Calculated properties

- PdAl3 (space group P21/m): DFT (r2SCAN) mean atomic volume 15.6 Å3/atom
- ScVGe (space group I4/mmm): DFT (r2SCAN) maximum on-site magnetic moment 1.81 μ_B, J_s 0.00 T, absolute spin polarisation at the Fermi level 0.00 %, energy gain of the FM state over the most stable alternative spin configuration -160 meV per magnetic atom
- BiAsO4 (space group I4_1/a): hybrid DFT (HSE06) n-type Fermi surface complexity factor N_v*K* from HSE06 4.1, effective mass m* of electrons along the axis of smallest mass from the HSE06 hybrid functional 0.66 m₀, effective mass m* of electrons along the axis of largest mass from the HSE06 hybrid functional 0.82 m₀, smallest HSE06-calculated vertical energy difference between the electron band and the next band near the CB edge 0.67 eV, assured n-type complexity factor calculated with the HSE06 hybrid functional 4.1, assured conduction-band density of states effective mass at the HSE06 level 1.82 m₀
- CdGeN2(110) surface (space group Pna2_1): r2SCAN+rVV10 (remark: may be polar) γ_surf 1.89 J m-2
- Ga2Si2O7 (space group C2/c): DFT (r2SCAN) theoretical electronic band gap 4.76 eV
- Ag2ZnSiTeS3 (space group Cm): r2SCAN+rVV10 theoretical electronic band gap 1.03 eV
- Y3Ru(PO4)4 (space group P1): DFT (r2SCAN) (remark: the magnetic order is undecided) maximum on-site magnetic moment 3.43 μ_B, J_s 0.22 T, energy gain of the FM state over the most stable alternative spin configuration -6 meV per magnetic atom
- CaNi3P2 (space group C2/m): DFT (r2SCAN) magnetic moment per atom 0.00 μ_B/atom